We ran r²SCAN on HSE06 geometries on a defect pair of a H interstitial defect and Hf substituting for Al in w-AlN (charge +1, spin 1/2, about Cs symmetry, nucleus: Al with 4 N at 1.88 to 1.90 Å, 3.91 Å from the atom with the most spin, mean of 2 alike) (remark: this charge is never the stable one; the sign means little, as η is near 1) and found that its ²⁷Al quadrupolar coupling constant is 1.97 MHz.

When Ca on Al's site next to Si on Al's site in α-Al2O3 [R-3c] (charge +1, spin 1/2, about C1 symmetry, nucleus: Al with 6 O at 1.85 to 1.99 Å, 1.87 Å from the atom with the most spin) is calculated with r²SCAN on HSE06 geometries, the ²⁷Al quadrupolar coupling constant is -1.31 MHz and the net spin within the atom's Voronoi cell is -0.004 electrons.